Simulation summary

1. ZnInAlS$_{4}$ (I$\bar{4}$): PET-OMAD-S (machine-learned potential) atomic volume 22.1 A^3/atom
2. SrCa$_{3}$Ag$_{6}$Ga$_{2}$ (R3m): HSE06 atomic volume 22.7 A^3/atom
3. PbSi$_{5}$ (C2/m), +2.4% biaxial strain in the (001) plane: PBEsol atomic volume 23.5 A^3/atom
4. Nb$_{2}$ZnC (P6$_{3}$/mmc): PET-OMat-S (machine-learned potential) atomic volume 14.9 A^3/atom
5. Zr$_{2}$Rh$_{2}$BiSb (P$\bar{4}$m2): optB88-vdW atomic volume 21.7 A^3/atom
6. Sr$_{2}$PdAl$_{2}$Ga (P$\bar{6}$m2): r²SCAN atomic volume 26.1 A^3/atom
7. Al2NP (P3m1), at 5 GPa: r²SCANh atomic volume 14.3 A^3/atom
8. HfZr$_{5}$N$_{6}$ (P$\bar{6}$m2): HSE06 atomic volume 11.8 A^3/atom